Calculated properties

HSE gives polar orthorhombic (Pca21) Hf0.5Zr0.5O2 with La on 6.25% of the cation sites, compensating vacancies on 1.56% of the O sites and uncompensated vacancies on 1.56% of the O sites (stress-free, one quasi-random Hf15Zr15La2O62 cell) (remark: not checked against measurements) a calculated energy gap (counting any defect levels) of 1.2 eV.

ωB97M-V//r²SCAN+rVV10 predicts that AlMe2Cl adsorbed on hydroxylated monoclinic HfO2(-111), with 2.3 terminal OH, 2.3 bridging OH and 2.3 H2O per nm² (molecularly adsorbed at 0.76 per nm²) (remark: not checked against measurements; a bond of the surface opens) has an adsorption energy relative to ½ [AlMe2Cl]2 of -1.58 eV.

a mean-field microkinetic model on rev-vdW-DF2 (worse than guessing on published processes) predicts that thermal ALD of Mo3Si on Si-terminated Mo3Si(110) from Mo(N(CH3)2)4, then SiCl4, then H2 (doses: 10 Pa for 2 s then 100 Pa for 10 s then 100 Pa for 10 s, with 5 s purges) (remark: this model missed its lab check; growth from the precursor alone may be false; the model has no sink for the precursor's carbon, so any that stays limits growth; saturation is unsure, as dense layers rebuild the surface; self-limited growth, with solid C favoured; the precursor alone deposits more if its residues can form a compound; not yet steady) has a net Mo deposition per ALD cycle at 100 °C of 0.60 atoms/nm² and a net Si deposition per ALD cycle at 100 °C of 0.18 atoms/nm².

GGA-PBEsol predicts that Ir_5 on TiN(111) with the next N plane completely substituted by NH groups (unreacted with the surface) (remark: the same calculation in r2SCAN+rVV10 missed its lab check; a lower flat form between the capping groups may have been missed; rests on an intact structure that is metastable against reacting with the surface; an idealized termination) has an energy of the heaped or upright form less the flat-lying form of -2.12 eV.

rev-vdW-DF2//r²SCAN+rVV10 gives the reaction H2 → H* + H* on Co(0001) with 1 ML of H in fcc hollow sites (in-plane cell area 0.84 nm²) (remark: r2SCAN+rVV10 missed its lab check on barriers) an E<sub>a</sub> from the adsorbed state of 1.39 eV and a saddle-point energy relative to the isolated reactants of 1.34 eV.

ωB97M-V//PBE0-D3(BJ) predicts that the gas-phase reaction ReCl(CO)5 → Re(CO)5 + Cl has a bond dissociation energy at 298 K (as an enthalpy) of 363.3 kJ/mol, a ΔG<sub>r</sub> at 298 K and 1 bar of 323 kJ/mol, a ΔG<sub>r</sub> at 500 K and 1 bar of 294 kJ/mol and a ΔG<sub>r</sub> at 700 K and 1 bar of 266 kJ/mol.

r²SCAN+rVV10 predicts that V-substituted orthorhombic Pca2_1 ZrO<sub>2</sub> (V on 12.5% of cation sites) compensated by vacancies on 3.12% of cation sites (no applied stress, random alloy modelled by one Zr<sub>27</sub>V<sub>4</sub>O<sub>64</sub> SQS, single-domain, axis convention: 1 the longest axis, 3 parallel to P on the fluorite-referenced branch) (remark: not checked against measurements) has an e33 piezoelectric coefficient of -1.43 C m⁻², an e31 piezoelectric coefficient of -1.46 C m⁻², an e32 piezoelectric coefficient of -1.87 C m⁻², an e15 piezoelectric coefficient of -0.25 C m⁻² and an e24 piezoelectric coefficient of 0.88 C m⁻².

transition-state theory on optB88-vdW//r²SCAN+rVV10 predicts that the reaction [C5H13O2Si]* + Ru(PhEt)(Et-chd) → [C5H13O2Si]Ru(PhEt)* + Et-chd (Ru(PhEt)(Et-chd) = (1-ethyl-1,4-cyclohexadiene)(ethylbenzene)ruthenium) at a full inhibitor layer of trimethoxy(propyl)silane (bound by Si(nPr)(OMe)3 + H* → SiC5H13O2* + CH4O; 2.8 per nm²) on amorphous SiO<sub>2</sub> with 4.1 OH/nm² (1.45 nm² supercell, gas pressure 10 Pa) (remark: not checked against measurements; crowded by its periodic images; from a constrained structure, not a true saddle; one patch of a glass that a learned potential made; the constraint may raise the top; the slab has a lower form; the true top may be higher; with estimated vibrations) has a log10 of the net rate per site in s⁻¹ at 150 °C, ignoring competing reactions of -27.6, a log10 of the net rate per site in s⁻¹ at 250 °C, ignoring competing reactions of -22.7 and a log10 of the net rate per site in s⁻¹ at 350 °C, ignoring competing reactions of -19.4.

rev-vdW-DF2 gives the band of the C-H stretch of CH bonded to three C (one mode per cell) at the reacting site before the step C-H* + HfCl4 → C-HfCl3* + HCl on diamond(111), with one H on each top C atom (0.9 nm² cell) an avg. bond length (stretching bonds) of 1.115 Å.

ωB97M-V//ωB97X-D3(BJ) gives the gas-phase electron-impact dissociative ionization e + BH<sub>2</sub>I → BHI⁺ + H + 2e (remark: not checked against measurements) an E<sub>th</sub> (thermochemical, 0 K) of 11.68 eV.

r²SCAN+rVV10 predicts that a Pca2_1 ZrO<sub>2</sub> (100) slab in vacuum (6 cation layers) (polar c axis, bare surfaces) (remark: the same calculation in HSE06 missed its lab check; the k-mesh can miss a band edge) has an average bulk-referenced IP of the two surfaces of 7.78 eV.

LC-ωPBE-D3(BJ)/SMD//B3LYP-D4 predicts that the Si(OH)<sub>3</sub>-OSi(OH)<sub>3</sub> + HF<sub>2</sub>⁻ + NH<sub>4</sub>⁺ reaction (aqueous, Si-O cleavage, SiO<sub>2</sub> cluster model) (associative route in 1 M pre-associated etchant with 3 extra explicit solvent waters) (remark: this method missed its lab check) has a Gibbs free energy barrier at 25 °C (largest rise from the reactants or any preceding minimum) of 43.4 kJ/mol and a log10 of the Eyring rate constant per bond (s⁻¹) at 25 °C and 1 M preassociated etchant of 5.2.

HSE gives Pca2₁ ZrO<sub>2</sub> with Ga on 6.25% and Ta on 6.25% of the cation sites (zero stress, one Zr<sub>28</sub>Ga<sub>2</sub>Ta<sub>2</sub>O<sub>64</sub> special quasirandom structure (SQS)) (remark: not checked against measurements) an isotropic aggregate bulk modulus, (K<sub>V</sub> + K<sub>R</sub>)/2 of 180 GPa and a shear modulus (Voigt–Reuss–Hill average) of 96 GPa.

r²SCAN + spin-orbit coupling predicts that BaOs2P2 (space group I4/mmm) (r2SCAN structure) has a Fermi velocity averaged over the Fermi surface of 5.00 ×10⁵ m/s.

PBEsol + transition-state theory with r²SCAN vibrations gives Al<sub>3</sub>Ni<sub>2</sub> (space group P-3m1, No. 164) (0.2 at.% Al-rich) (remark: the same calculation in r2SCAN missed its lab check on diffusion in compounds; leaves out a mechanism that could be faster; a lower path may exist) an Arrhenius activation energy of the basal-plane mass-transport diffusion coefficient of Ni (not the tracer coefficient) at 300 °C of 2.37 eV, a log10 of the mass-transport (not tracer) diffusion coefficient of Ni in cm²/s at 100 °C in the basal plane of -36.7, a log10 of the mass-transport (not tracer) diffusion coefficient of Ni in cm²/s at 300 °C in the basal plane of -25.5 and a log10 of the mass-transport (not tracer) diffusion coefficient of Ni in cm²/s at 400 °C in the basal plane of -22.4.

rev-vdW-DF2//r²SCAN+rVV10 predicts that the reaction Te (adatom) + Si (top layer) → Te (top layer) + Si (adatom) (an adatom's exchange into the top layer) on clean Si(001)-2×1 at an in-plane strain of −1.5% (in-plane supercell area 2.29 nm²) (remark: not checked against measurements) has an energy of reaction of 0.60 eV.

B2GP-PLYP-D3(BJ)//ωB97X-D3(BJ) gives the gas-phase dissociative electron attachment e⁻ + Me2C=CH2 → CH3CCH2 + CH3⁻ (parent molecule: isobutene) (remark: not checked against measurements) an E<sub>th</sub> (thermochemical, 0 K) of 4.19 eV.

RPBE//rev-vdW-DF2 predicts that the reaction ScCp3* → ScCp2* + (Cp)* on Al/Sc-terminated Al3Sc(111) (remark: no saddle, as the path falls straight to the products) has a maximum energy along the proposed reaction path, relative to the adsorbed reactant of 0.31 eV and an energy of the highest point on the proposed path relative to the gas-phase reactant of 0.08 eV.

transition-state theory on r²SCAN+rVV10 predicts that bis(ethylcyclopentadienyl)ruthenium adsorbed on a full inhibitor layer of ethanol (bound by EtOH → C2H5O* + ½ H2; 6.7 per nm²), less one molecule per cell, on W(110) (clean surface) (in-plane cell area 1.48 nm²) (remark: not checked against measurements; the reference layer relaxed to a lower form; with estimated vibrations) has a lg(k<sub>des</sub>/s⁻¹), molecular desorption, T = 150 °C of 12.3.

HSE06 ΔSCF on r²SCAN geometries predicts that an In atom (with a share of the trapped electrons; neighbours O at 2.11, 2.12, 2.19 and 2.36 Å; nearest metal In at 3.07 Å; 1.75 Å from the defect) at an O vacancy (charge 0; the missing O was bonded to 3 In and 1 Ga; nearest metals In at 1.8 Å, In at 2.0 Å, In at 2.2 Å, Ga at 2.4 Å and Ga at 3.3 Å) in InGaZnO<sub>4</sub> in the amorphous state (remark: not checked against measurements; a learned potential made the glass) has an E<sub>B</sub>(In 3d) − ⟨E<sub>B</sub>(In 3d, defect-free film)⟩ of -0.27 eV.

transition-state theory on r²SCAN+rVV10 gives the reaction W(CO)6 → W(CO)5* + CO at a full inhibitor layer of aniline (bound by aniline + OH* → C6H6N* + H2O; 4.5 per nm²), less one molecule per cell, on amorphous Al2O3 with 7.2 OH per nm² (1.11 nm² cell, gas at 10 Pa) (remark: not checked against measurements; from a constrained structure, not a true saddle; one patch of a glass that a learned potential made; the slab has a lower form; with estimated vibrations) a log10 of the net rate per site in s⁻¹ at 150 °C, ignoring competing reactions of -28.2, a log10 of the net rate per site in s⁻¹ at 250 °C, ignoring competing reactions of -22.9 and a log10 of the net rate per site in s⁻¹ at 350 °C, ignoring competing reactions of -19.3.

DD-PBE0 predicts that F on O's site in amorphous In-Ga-Zn oxide (In:Ga:Zn = 1:3:2) (at an O site originally bonded to Ga at 1.86 Å, Ga at 1.87 Å, Ga at 2.19 Å, In at 2.30 Å, Fermi level at the conduction band minimum, against ½F2 and ½O2) (remark: a learned potential made the glass; not checked against measurements; one site in one model) has an E<sub>form</sub>, charge state +1 of 0.23 eV.

r²SCAN with a full core hole gives an O atom (neighbours In at 2.11 Å (which has 5 O), In at 2.19 Å (6 O), In at 2.24 Å (5 O), In at 2.33 Å (6 O)) in amorphous multicomponent oxide with In, Ga and Zn cations in a mole ratio of 10:1:1 (quenched, defect-free, sample ID 1, 1 eV broadening applied, energy calibrant: measured ZnO peak) (remark: such values missed their lab check; a learned potential made the glass) a rising-edge energy at 0.25 Mb in the O K-edge absorption spectrum of 531.40 eV, a centre of gravity of the oxygen K-edge X-ray absorption spectrum over 528–548 eV of 538.12 eV, an E<sub>peak</sub> (O K-edge XAS, peak 1 of 2) of 533.6 eV and an O K-edge NEXAFS peak energy (2nd peak out of 2) of 538.2 eV.

DD-r²SCAN gives a vacant nitrogen site in wurtzite aluminium nitride (net spin moment: 1 μB for charge 0, 0 μB for charge -1) (remark: the spin is unsure; a lower electronic state was found; such barriers missed their lab check, and real ones can be far lower) a classical e⁻ capture barrier (CCD curve crossing, q<sub>initial</sub> = 0) of 0.03 eV and a Marcus activation energy for electron capture by the defect in charge state 0 of 0.03 eV.